{"compound": "amorphous SiO2 with 4.1 OH per nm²", "system": "cell's unreacted O-H bonds (2, held in place) around the step O-H* + SiMe3(NMe2) → O-SiMe2(NMe2)* + CH4, 1.5 nm² cell", "method": "PBEsol Born charges", "remark": "not checked against measurements; one small patch, and a learned potential made the glass; the product may have lower forms; rough, from few k-points", "combined infrared band strength of their stretches following the step, for polarisation normal to the surface [km/mol]": 14}
{"compound": "otherwise H-saturated Si(110) surface", "system": "cell's unreacted Si-H bonds (8, held in place) around the step AsH3(g) → AsH2* + H* (at two bonded surface atoms (bare Si and bare Si)), 1.3 nm² supercell", "method": "PBEsol Born charges", "remark": "not checked against measurements; the product may have lower forms; rough, from few k-points", "combined infrared band strength of their stretches following the step, for polarisation normal to the surface [km/mol]": 50}
{"compound": "Ge(111), with one H on each top Ge atom", "system": "cell's unreacted Ge-H bonds (8, held in place) around the step Ge-H* + HfCl4 → Ge-HfCl3* + HCl, 1.2 nm² cell", "method": "PBEsol Born charges", "remark": "not checked against measurements; rough, from few k-points", "total IR intensity of their stretching modes before the reaction step (electric field normal to the surface) [km/mol]": 188}